Calculated properties

Measurements on CsHg (KHg type, triclinic, P-1) find a density of 5.91 g/cm³. r2SCAN gives CsHg (Pm-3m) a mass per unit volume of 5.989 g/cm^3, an average nearest-neighbor distance of 3.916 Å, a length of lattice vector a of 4.522 Å and a minimum nearest-neighbour distance for Hg of 3.916 Å.